Simulation summary

DFT (PBEsol) predicts that the band of the symmetric As-H stretch of AsH2 bonded to Ge (one mode per cell) at the reacting site after the step AsH3(g) → AsH2* + H* (at the two atoms of one dimer (bare Ge and bare Ge)) on otherwise hydrogen-saturated 2×1 silicon (001) surface (lateral cell size 2.4 nm²) (remark: the product may have lower forms) has an average length of the stretching bonds of 1.535 Å.

r2SCAN+rVV10 predicts that the band of the symmetric C-H stretch of CH3 bonded to N (the lower in wavenumber of 2 such; 2 modes per cell) at the reacting site after the step Ge-H* + Hf(NEtMe)4 → Ge-Hf(NEtMe)3* + HNEtMe on Ge(100)-(2×1), with one H on each dimer atom (1.3 nm² cell) (remark: the product may have lower forms) has an average length of the stretching bonds of 1.105 Å and a Cartesian interatomic force constant along the bond of 26.7 eV/Å².

r2SCAN+rVV10 gives the band of the antisymmetric Si-O stretch of O bonded to two Si (one mode per cell) at the reacting site after the step O-H* + SiMe3(NMe2) → O-SiMe3* + HNMe2 on dried a-SiO2 surface (strained, exposed Si, 1.4 free OH nm⁻²) (lateral cell size 1.5 nm²) (remark: one small patch, and a learned potential made the glass; the product may have lower forms) an average length of the stretching bonds of 1.616 Å and a Cartesian interatomic force constant along the bond of 26.7 eV/Å².

rev-vdW-DF2 gives the band of the antisymmetric C-H stretch of CH3 bonded to O (5 modes per cell) at the reacting site after the step O-H* + Hf(OMe)4 → O-Hf(OMe)3* + MeOH on OH-terminated α-Al2O3(0001) with 15.3 bridging OH nm⁻² (lateral cell size 1.4 nm²) (remark: the product may have lower forms) an average length of the stretching bonds of 1.107 Å.